Computed values

With transition-state theory on rev-vdW-DF2//r2SCAN+rVV10, we obtain for the reaction Si-O-H* + HfCl4 → Si-O-HfCl3* + HCl (next cycle's ligand exchange; following O-H* + SiCl4 → O-SiCl3* + HCl and then O-SiCl3* + H2O → O-SiCl2(OH)* + HCl and then O-SiCl2(OH)* + H2O → O-SiCl(OH)2* + HCl and then O-SiCl(OH)2* + H2O → O-Si(OH)3* + HCl; the grafted Si is bonded to one O of the surface) on silanol-terminated SiO$_2$(101) in the α-cristobalite structure, α$_{OH}$ = 4.9 OH/nm² (single silanols only) (1.63 nm² cell) (remark: r2SCAN+rVV10 missed its lab check on barriers) a log10 of the rate constant of crossing the barrier in s⁻¹ (from the adsorbed state, 100 °C) of 3.6, a log10 of the rate constant of crossing the barrier in s⁻¹ (from the adsorbed state, 200 °C) of 5.6, a log10 of the rate constant of crossing the barrier in s⁻¹ (from the adsorbed state, 300 °C) of 6.9 and a log10 of the rate constant of crossing the barrier in s⁻¹ (from the adsorbed state, 400 °C) of 7.8.
Calculations on the reaction Si-H* + SiHCl3 → Si-SiHCl2* + HCl (ligand exchange on a hydrogen-ended surface) on silicon (100)-(2×1) surface, dimer dangling bonds each saturated by one H (1.18 nm² cell) with transition-state theory on rev-vdW-DF2//r2SCAN+rVV10 (remark: not checked against measurements) yield a log10 of the rate constant of crossing the barrier in s⁻¹ (from the adsorbed state, 300 °C) of -2.6 and a log10 of the rate constant of crossing the barrier in s⁻¹ (from the adsorbed state, 400 °C) of -0.3.
Calculations on the reaction SiH3CH3(g) → SiH2CH3* + H* (dissociative adsorption; SiH2CH3 goes to the Ge atom and H to the Si atom) at two neighbouring rebonded atoms at a step's foot (bare Si and bare Ge) on otherwise H-saturated Si(001)(2×1) containing rebonded SB steps (4.73 nm² cell) with transition-state theory on r2SCAN+rVV10 (remark: this method missed its lab check on barriers) yield a log10 of the rate constant of crossing the barrier in s⁻¹ (from the adsorbed state, 800 °C) of 11.4 and a log10 of the rate constant of crossing the barrier in s⁻¹ (from the adsorbed state, 1000 °C) of 11.6.